With r2SCAN meta-GGA, we obtain for the 121Sb Mössbauer spectrum of Sr2Cu4AgSb3 in P-4m2 a mean isomer shift against InSb of 1.50 mm/s.

Calculations on EuLu2Po4 in P2/m, no. 10 with r2SCAN+rVV10 yield a field gradient Vzz (Eu) of -4.20 ×10²¹ V/m², a field gradient's asymmetry (Eu) of 0.35, a quadrupole coupling size (Eu) of 91.6 MHz and a highest NQR line (Eu) of 26.9 MHz.

With r2SCAN meta-GGA, we obtain for Sr2AcAlO5 in I4/mcm an electron effective mass of 1.20 m_e.

Calculations on AgMg2InSe4 in I-42m with GW (G0W0@r2SCAN) yield a computed least direct gap of 2.63 eV, a quasiparticle weight at valence top of 0.77, a quasiparticle weight at conduction bottom of 0.80, a computed band gap with spin-orbit coupling of 2.55 eV and a computed least direct gap with spin-orbit coupling of 2.55 eV.

With r2SCAN+U, we obtain for B2Ba2MnO6 in C2/m, no. 12 a shear modulus of 35.8 GPa, a Young's modulus of 94.6 GPa, a Poisson ratio of 0.32, a density of 5.19 g/cm³, a hydrostatic bulk modulus of 78.6 GPa and a universal anisotropy index of 2.5.

Calculations on the strontium iron oxide Sr4Fe4O11 in Cmmm, no. 65 with r2SCAN+U yield an electron effective mass of 1.30 m_e.

With r2SCAN meta-GGA, we obtain for Ga2MgO6Te in C2/c, no. 15 a hole mass (at 24° from [101]) of 2.8 m_e, a hole mass (along b) of 5.1 m_e and a hole mass (at 11° from [10−1]) of 6.7 m_e.

Calculations on the samarium titanium antimonide Sm3TiSb5 in P6_3/mcm, no. 193 with r2SCAN+rVV10 yield a states at the Fermi level of 0.35 per eV per atom.